| compound | space group | system | theory | remark | result |
|---|---|---|---|---|---|
| ZB gallium arsenide | - | vacancy-Ga pair (VAs–GaAs), lowest-energy configuration for each charge state | DD-r²SCAN | - | (+/0) level relative to the valence band maximum 0.38 eV; dε(+1/0)/dP, referenced to the VBM -183 meV/GPa; d[EC − ε(+1/0)]/dP 297 meV/GPa |
| rhombohedral Bi2Te3 | R-3m | vanadium (V, which isn't a vacancy) on Bi's site | r²SCAN+rVV10 with HSE06 band edges | spin-orbit coupling matters here, and is left out; less sure for a partly filled d or f shell; this method missed its lab check | acceptor ionization energy (0/-) 0.31 eV; (0/-) level's depth below the conduction band minimum 0.53 eV |
| C-type scandium oxide | - | interstitial Ta atom (Ta_i) | G0W0 from r²SCAN + r²SCAN relaxation energies | a lower state may be missing; spin-orbit coupling matters here, and is left out; less sure for a partly filled d or f shell; the host's gap may be too narrow; not converged with the cell's size; not checked against measurements | (+/0) level relative to the valence band maximum 4.37 eV; acceptor ionization energy (0/-) 5.23 eV |
| one excess W atom in hydrogenated a-SiCN at 39 at.% H | - | average of the lowest-energy sites of the cells | r²SCAN | not checked against measurements; the glass is a bond-switching model; inside a band | (3+/2+) level relative to the valence band maximum -0.62 eV |
| ScAl7N8 | Cm | Sr substituting for Al (SrAl), chemically ordered alloy, 2a site, 4 N neighbors, mean bond length 1.91 Å | DD-RSH-CAM | this method missed its lab check | acceptor ionization energy (0/-) 1.90 eV; (0/-) level's depth below the conduction band minimum 4.10 eV |
| zinc blende ZnTe | - | Zn monovacancy (VZn), spin state with total moment 1 μB for defect charge -1 and 0 μB for defect charge -2 | r²SCAN | depends on the cell's size; this method missed its lab check | (-/2-) level relative to the valence band maximum 0.34 eV; (-/2-) level's depth below the conduction band minimum 1.46 eV |
| wurtzite gallium nitride | P63mc | P-Ca pair (PN–CaGa), net spin moment: 1 μB for charge +2, 0 μB for charge +1, metastable defect configuration for charge +2 | HISS | it has rearranged away from the named sites; one charge is never the lowest (negative U); this method missed its lab check | (2+/+) level relative to the valence band maximum 0.32 eV; (2+/+) level's depth below the conduction band minimum 3.74 eV |
| monoclinic zirconia | P21/c | Pd substituting for Zr (PdZr), spin state with total moment 0 μB for defect charge -2 and 1 μB for defect charge -3 | HISS | this method missed its lab check | (2-/3-) level relative to the valence band maximum 4.77 eV; (2-/3-) level's depth below the conduction band minimum 1.37 eV |
| tetragonal strontium titanate | - | Re substituting for Ti (ReTi), spin state with total moment 0 μB for defect charge +3 and 1 μB for defect charge +2 | r²SCAN | depends on the cell's size; may include a distortion of the host itself; this method missed its lab check | (3+/2+) level relative to the valence band maximum 1.61 eV; (3+/2+) level's depth below the conduction band minimum 0.69 eV |
| O at an interstitial site in amorphous In-Zn oxide (In:Zn = 5:1 at. ratio) | - | site where the 0 charge state forms a peroxide anion, one O coordinated to three In at 2.19, 2.20 and 2.64 Å, the other to two In at 2.13 and 2.29 Å | HSE06 (relaxed in HSE06) | a learned potential made the glass; not checked against measurements, and a related check on crystals missed; one site in one model; includes a lasting rearrangement of the glass | (0/2-) level relative to the valence band maximum 1.41 eV |
| rhombohedral lanthanum aluminate | - | H-Ca pair (H_i–Ca_La), lowest-energy configuration for each charge state | r²SCAN | the pair may not be bound; not checked against measurements | (0/2-) level relative to the valence band maximum 3.72 eV |
| B-Nb2O5 | C2/c | interstitial Au | DD-RSH-CAM | a lower state may be missing; spin-orbit coupling matters here, and is left out; less sure for a partly filled d or f shell; this method missed its lab check | (3+/+) level relative to the valence band maximum 2.28 eV; (3+/+) level's depth below the conduction band minimum 2.54 eV |